Computed values

Zn₇Pt₃ (C2/m) | DFT-r2SCAN | C11 231 GPa | C12 125 GPa | C13 101 GPa | C22 189 GPa | C23 135 GPa | C33 219 GPa
Rh₄NiLa₂Ge₃ (P-4m2) | DFT-r2SCAN | C11 192 GPa | C12 107 GPa | C13 122 GPa | C33 195 GPa | C44 46.4 GPa | C66 51.0 GPa
Zr₄AuS₈ (F-43m) | DFT-r2SCAN | C11 88.0 GPa | C12 54.7 GPa | C44 32.3 GPa
AuCu₃Ba₂ (Fmmm) | DFT-r2SCAN | C44 21.1 GPa | C55 22.6 GPa | C66 23.1 GPa
PuNaRb₂Br₆ (P2₁/c) | r2SCAN+rVV10 | C44 7.9 GPa | C55 6.7 GPa | C66 8.0 GPa | C15 0.9 GPa | C25 0.3 GPa | C35 0.9 GPa
Hf4CoGa3 (Pmm2) | DFT-r2SCAN | C44 80.8 GPa | C55 76.4 GPa | C66 135 GPa
RuAgF₇ (P2₁/c) | r2SCAN+rVV10 | C11 48.8 GPa | C12 15.7 GPa | C13 22.8 GPa | C22 37.8 GPa | C23 11.9 GPa | C33 46.2 GPa
CaNi2O3(O2) (Pmmn) | r2SCAN+U | C11 259 GPa | C12 62.5 GPa | C13 81.3 GPa | C22 179 GPa | C23 42.7 GPa | C33 133 GPa
Pt₃Co₄ (I4/mmm) | DFT-r2SCAN | C11 432 GPa | C12 115 GPa | C13 205 GPa | C33 236 GPa | C44 124 GPa | C66 70.5 GPa
Cu₄RhZr₅ (P4/mmm) | DFT-r2SCAN | C11 170 GPa | C12 123 GPa | C13 111 GPa | C33 172 GPa | C44 42.7 GPa | C66 52.5 GPa
Ga₃IrRh₂ (P4/mmm) | DFT-r2SCAN | C11 313 GPa | C12 177 GPa | C13 175 GPa | C33 314 GPa | C44 78.7 GPa | C66 78.6 GPa
TiMnSe₄ (C2/m) | r2SCAN+rVV10 | C11 35.6 GPa | C12 26.6 GPa | C13 26.0 GPa | C22 110 GPa | C23 19.0 GPa | C33 87.7 GPa
Y4TiSi2O9F6 (Cmcm) | DFT-r2SCAN | C44 54.4 GPa | C55 33.9 GPa | C66 57.4 GPa
C₁₆H₁₁ClOSe (P-1) | r2SCAN+rVV10 | C11 19.4 GPa | C12 8.2 GPa | C13 6.3 GPa | C22 15.8 GPa | C23 10.8 GPa | C33 26.0 GPa
ordered Zr₀.₇₅Ti₀.₂₅N (Pm-3m) | DFT-r2SCAN | C11 557 GPa | C12 114 GPa | C44 136 GPa
TiMn2Pd8 (C2/m) | DFT-r2SCAN | C11 262 GPa | C12 143 GPa | C13 95.9 GPa | C22 217 GPa | C23 139 GPa | C33 269 GPa
Na2Sn(C2O4)2 (C2/c) | DFT-r2SCAN | C46 -6.4 GPa
Sn₂Cu₂ZrSc (P3m1) | DFT-r2SCAN | C11 200 GPa | C12 75.0 GPa | C13 59.1 GPa | C33 140 GPa | C44 73.6 GPa | C14 0.1 GPa
Mn₂Te₃O₈ (C2/c) | r2SCAN+U | C46 -0.7 GPa
Na₂KSbCl₆ (R3) | r2SCAN+rVV10 | C11 29.8 GPa | C12 19.3 GPa | C13 16.9 GPa | C33 26.1 GPa | C44 9.4 GPa | C14 -1.3 GPa
Mg14MnSn (Amm2) | DFT-r2SCAN | C11 81.6 GPa | C12 20.4 GPa | C13 22.6 GPa | C22 80.2 GPa | C23 26.5 GPa | C33 79.2 GPa
PuK₂Cl₆ (P-1) | r2SCAN+rVV10 | C44 4.7 GPa | C55 0.9 GPa | C66 1.2 GPa | C14 -0.1 GPa | C15 -0.6 GPa | C16 -0.2 GPa
C₂H₇AgN₆O (P2₁/c) | r2SCAN+rVV10 | C46 6.0 GPa
Ta3NbC (C2/m) | DFT-r2SCAN | C46 -18.9 GPa